First-principles data

According to PBEsol on HSE06 geometries, Sn on Si's site next to a vacancy of Si in diamond cubic Si [Fd-3m] (charge +1, spin 1/2, about C2h symmetry, nucleus: Si with 4 Si at 2.35 to 2.36 Å, 3.89 Å from the atom with the most spin, mean of 4 alike) (remark: sensitive to the k-mesh) has a site spin magnetisation (Voronoi-cell integration) of 0.018 electrons.
At the HSE06 level, F on O's site next to a vacancy of Si in α-quartz SiO2 [P3221] (charge 0, spin 1/2, about C1 symmetry, nucleus: Si with 4 O at 1.61 to 1.65 Å, 1.65 Å from the atom with the most spin) shows a site spin magnetisation (Voronoi-cell integration) of -0.002 electrons, a s-orbital spin population in the atom's PAW sphere of -0.005 electrons, a p-orbital spin population in the atom's PAW sphere of -0.009 electrons and a d-projected spin magnetization within the atom's PAW sphere of 0.006 electrons.
According to r2SCAN on HSE06 geometries, interstitial Hf in monoclinic HfO2 [P21/c] (charge -1, spin 1/2, about C1 symmetry, nucleus: Hf with 6 O at 2.11 to 2.50 Å and 3 Hf at 2.61 to 2.84 Å, part of the defect and with the most spin) has a site spin magnetisation (Voronoi-cell integration) of 0.234 electrons.
At the PBEsol on HSE06 geometries level, a pair made of a Si monovacancy and O substituting for C in 3C-SiC [#216] (3C polytype, charge 0, spin 1, about C3v symmetry, nucleus: Si with 4 C at 1.83 to 1.91 Å, 1.83 Å from the atom with the most spin, mean of 3 alike) shows a site spin magnetisation (Voronoi-cell integration) of 0.008 electrons.
At the HSE06 level, a pair made of an O interstitial and Al substituting for Si in beta-Si3N4 [#176] (charge 0, spin 1/2, about C1 symmetry, nucleus: Si with 4 N at 1.71 to 1.81 Å, 2.67 Å from the atom with the most spin) shows a site spin magnetisation (Voronoi-cell integration) of 0.009 electrons, a s-orbital spin population in the atom's PAW sphere of 0.002 electrons, a p-orbital spin population in the atom's PAW sphere of 0.006 electrons and a d-projected spin magnetization within the atom's PAW sphere of 0.002 electrons.